Calculated properties

Calculations on a (10-116)-oriented Se3 Te1 Zn4 surface (space group No. 160) (terminated by Se3 Te1 Zn4 over Se3 Te1 Zn4, from the bulk band edges) with HSE06 hybrid DFT yield a valence band maximum below the vacuum level of 5.45 eV.

With HSE06 hybrid DFT, we obtain for a (100) slab of bismuth copper palladium sulfide (BiCuPdS3) (space group No. 19) (terminated by Bi over Cu, half a plane of S, Bi, 2 Pd, Cu and 6 S, from the bulk band edges) a valence band maximum below the vacuum level of 4.05 eV.

Calculations on a (0001) slab of calcium ruthenium oxide (CaRu2O6) (space group No. 162) (terminated by half a plane of Ca over 3 O, from the bulk band edges) with r2SCAN meta-GGA yield a valence band maximum below the vacuum level of 6.64 eV.

Calculations on a (110)-oriented As2 Rb2 Si1 surface (space group No. 72) (terminated by Rb over As, from the bulk band edges) with r2SCAN+rVV10 (remark: The ionisation energy lies outside the usual range, so it may be wrong) yield a valence band maximum below the vacuum level of 1.68 eV.

Calculations on a (211) slab of lutetium copper oxide (LuCu2O4) (space group No. 88) (terminated by O over Cu, from the bulk band edges) with HSE06 hybrid DFT yield a valence band maximum below the vacuum level of 6.16 eV.

Calculations on a (010) slab of cadmium beryllium telluride (CdBeTe2) (space group No. 26) (terminated by Te over Be, from the bulk band edges) with HSE06 hybrid DFT yield a valence band maximum below the vacuum level of 5.60 eV.

With HSE06 hybrid DFT, we obtain for the (010) surface of AgInS2 (space group Pna21) (ending in AgInS2 over AgInS2, from the bulk band edges) a valence band maximum below the vacuum level of 6.42 eV.

Calculations on a (100) slab of clausthalite (lead selenide) (terminated by PbSe over PbSe, from the bulk band edges) with r2SCAN+rVV10 yield a valence band maximum below the vacuum level of 4.42 eV.

Calculations on the (111) surface of half-Heusler TiCoAs (space group F-43m) (ending in As over Co, from the bulk band edges) with HSE06 hybrid DFT yield a valence band maximum below the vacuum level of 5.69 eV.

Calculations on a (101) slab of silver indium aluminum selenide (Ag2InAlSe4) (space group No. 82) (terminated by Se over Al, Se and In, from the bulk band edges) with r2SCAN+rVV10 yield a valence band maximum below the vacuum level of 5.92 eV.

With HSE06 hybrid DFT, we obtain for the (010) surface of BaAl4O7 (space group Pnma) (ending in Al over 2 O, from the bulk band edges) a valence band maximum below the vacuum level of 8.05 eV.

With HSE06 hybrid DFT, we obtain for a (010)-oriented barium uranate surface (space group No. 57) (terminated by half a plane of O over Ba, from the bulk band edges) a valence band maximum below the vacuum level of 5.79 eV.

Calculations on a (001)-oriented Fe2 O1 Te3 Zn2 surface (space group No. 115) (terminated by half a plane of Te over Zn, from the bulk band edges) with r2SCAN meta-GGA yield a valence band maximum below the vacuum level of 4.64 eV.

Calculations on a (100)-oriented α-Hg3S2Cl2 surface (space group No. 199) (terminated by 2 Cl over 2 Hg, from the bulk band edges) with HSE06 hybrid DFT yield a valence band maximum below the vacuum level of 7.81 eV.

Calculations on a (100)-oriented half-Heusler DyPtSb surface (terminated by half a plane of Pt over DySb, from the bulk band edges) with r2SCAN meta-GGA (remark: 4f levels left out) yield a valence band maximum below the vacuum level of 3.94 eV.

Calculations on a (100) slab of barium gallium antimonide (Ba3GaSb3) (space group No. 62) (terminated by 3 Ba (out of Ba3Sb3) over 3 Sb (out of Ba3Sb3), 2 Ga, Ba3Sb3, Ba3Sb3, 2 Ga, Ba3Sb3, Ba3Sb3 and 2 Ga, from the bulk band edges) with r2SCAN+rVV10 yield a valence band maximum below the vacuum level of 3.14 eV.

Calculations on a (101)-oriented Cl12 Cs4 Sb1 Tl1 surface (space group No. 141) (terminated by Cl (out of TlCl4) over half a plane of Cl, SbCl2 (out of SbCl3) and Cl, from the bulk band edges) with HSE06 hybrid DFT yield a valence band maximum below the vacuum level of 7.49 eV.

With r2SCAN meta-GGA, we obtain for a (0001) slab of zinc iridium fluoride (ZnIrF6) (space group No. 148) (terminated by Zn over 3 F, from the bulk band edges) a valence band maximum below the vacuum level of 7.82 eV.

With HSE06 hybrid DFT, we obtain for a (11-1)-oriented Ge2 O6 Ti1 surface (space group No. 15) (terminated by O over Ge, from the bulk band edges) a valence band maximum below the vacuum level of 9.40 eV.

Calculations on a (011) slab of barium aluminum phosphide (Ba3Al2P4) (space group No. 62) (terminated by Ba over AlP, from the bulk band edges) with r2SCAN+rVV10 yield a valence band maximum below the vacuum level of 3.76 eV.

Calculations on a (111)-oriented antifluorite dimagnesium carbide surface (terminated by Mg over C, from the bulk band edges) with HSE06 hybrid DFT yield a valence band maximum below the vacuum level of 3.24 eV.

With r2SCAN meta-GGA, we obtain for the (001) surface of α-RuP4 (space group P21/c) (ending in half a plane of P over P, from the bulk band edges) a valence band maximum below the vacuum level of 5.39 eV.

With HSE06 hybrid DFT, we obtain for a (100)-oriented yttrium oxyfluoride surface (space group No. 14) (terminated by F over Y, from the bulk band edges) a valence band maximum below the vacuum level of 7.99 eV.

With r2SCAN+rVV10, we obtain for the (01-18) surface of HgCdSeS (space group R3m) (ending in CdS (out of HgCdSeS) over HgCdSeS, from the bulk band edges) a valence band maximum below the vacuum level of 5.79 eV.

With r2SCAN meta-GGA, we obtain for a (100)-oriented Ca3 P4 Si2 surface (space group No. 14) (terminated by Ca (out of CaSi) over half a plane of P, Si, 2 Ca, Si (out of CaSi) and P, from the bulk band edges) a valence band maximum below the vacuum level of 1.82 eV.

Calculations on a (011)-oriented O4 S1 Si1 Y2 surface (space group No. 57) (terminated by O over S, from the bulk band edges) with HSE06 hybrid DFT yield a valence band maximum below the vacuum level of 5.22 eV.

Calculations on the (010) surface of Cu6Zn3Sn3Se4S8 (space group Cm) (ending in Cu6S6 over Zn3Sn3Se4S2, from the bulk band edges) with r2SCAN meta-GGA yield a valence band maximum below the vacuum level of 5.59 eV.

Calculations on the (010) surface of VSiO3 (space group C2/c) (ending in VO2 over VSi2O2, from the bulk band edges) with HSE06 hybrid DFT yield a valence band maximum below the vacuum level of 4.63 eV.

With HSE06 hybrid DFT, we obtain for a (10-1) slab of yttrium silver tin sulfide (YAgSn2S4) (space group No. 10) (terminated by half a plane of AgSn over S, from the bulk band edges) a valence band maximum below the vacuum level of 4.95 eV.

With HSE06 hybrid DFT, we obtain for a (001) slab of calcium manganese oxide (Ca3Mn2O6) (space group No. 139) (terminated by O over Ca, from the bulk band edges) a valence band maximum below the vacuum level of 5.38 eV.

With HSE06 hybrid DFT, we obtain for a (010) slab of yttrium aluminum nitride (YAl3N4) (space group No. 8) (terminated by YAl3N4 over YAl3N4, from the bulk band edges) a valence band maximum below the vacuum level of 4.50 eV.

Calculations on a (110) slab of magnesium cadmium tin arsenide (MgCdSn2As4) (space group No. 82) (terminated by CdSnAs2 over MgSnAs2, from the bulk band edges) with r2SCAN+rVV10 yield a valence band maximum below the vacuum level of 5.30 eV.